{"compound": "a Si vacancy with added 3 H near the interface of SiO2 on Si(001) (model 3)", "system": "3.4 Å into the Si from interface 1", "method": "HSE", "remark": "one site in one model; a nearby site is lower; a lower state of another sort isn't counted; includes a wider rearrangement of the stack; not checked against measurements", "E_b relative to 3 free H atoms (positive if bound), at fixed charge q = 0 [eV]": 8.68, "binding energy (positive if bound) relative to 3 free H atoms (Fermi level at the VBM of Si) [eV]": 8.73, "binding energy (positive if bound) relative to 3 free H atoms (Fermi level at mid-gap of Si) [eV]": 8.68}
{"compound": "Ga vacancy decorated with 3 H near the a-Al2O3/a-InGa3Zn2O8 heterointerface", "system": "2.2 Å from interface 1 on the amorphous InGa3Zn2O8 side", "method": "r²SCAN", "remark": "one site in one model; the defect moves or rebonds away from this site; not checked against measurements", "−ΔE for the capture of 3 free H atoms, E_F at midgap of a-InGa3Zn2O8 [eV]": 12.98, "binding energy of 3 H relative to free atoms (positive = bound), with the Fermi level at the conduction band minimum of amorphous InGa3Zn2O8 [eV]": 10.42}
{"compound": "complex of one indium vacancy and 3 additional hydrogen atoms near the boundary between an amorphous Al2O3 film and bixbyite-phase In2O3(001)", "system": "3.7 Å from interface 1, on the bixbyite In2O3 side", "method": "HSE", "remark": "one site in one model; not checked against measurements", "E_b relative to 3 free H atoms (positive if bound), at fixed charge q = +1 [eV]": 14.54, "E_b relative to 3 free H atoms (positive if bound), at fixed charge q = 0 [eV]": 14.85, "binding energy (positive if bound) relative to 3 free H atoms (Fermi level at the VBM of bixbyite In2O3) [eV]": 14.54, "binding energy (positive if bound) relative to 3 free H atoms (Fermi level at mid-gap of bixbyite In2O3) [eV]": 14.85, "binding energy (positive if bound) relative to 3 free H atoms (Fermi level at the CBM of bixbyite In2O3) [eV]": 12.50}
{"compound": "near-interfacial V_In defect containing 3 added H atoms, a-Al2O3 on a-In3GaZn2O8", "system": "2.3 Å from interface 1 on the amorphous In3GaZn2O8 side", "method": "HSE", "remark": "one site in one model; not checked against measurements", "E_b relative to 3 free H atoms (positive if bound), at fixed charge q = 0 [eV]": 13.38}
{"compound": "a Si vacancy with added 3 H near the interface of SiO2 on the polar faces of 4H-SiC", "system": "3.2 Å into the 4H-SiC from interface 1, the Si face, (0001), of 4H-SiC against SiO2", "method": "r²SCAN", "remark": "one site in one model; not checked against measurements", "E_b relative to 3 free H atoms (positive if bound), at fixed charge q = -1 [eV]": 12.21, "binding energy (positive if bound) relative to 3 free H atoms (Fermi level at mid-gap of 4H-SiC) [eV]": 12.21, "binding energy (positive if bound) relative to 3 free H atoms (Fermi level at the CBM of 4H-SiC) [eV]": 11.11}